| Compound | Symmetry | System | Functional | Remark | Result |
|---|---|---|---|---|---|
| NiFr₂H₄ | I4/mmm | - | r²SCAN+rVV10 | - | cell volume per atom 23.4 Å³ per atom |
| AlN | Fm-3m | +1.5% uniaxial strain along [001], other dimensions held | MN12-L | doubtful: the result may have an error that comes from the set-up or the analysis | conduction-band effective mass 0.38 mₑ |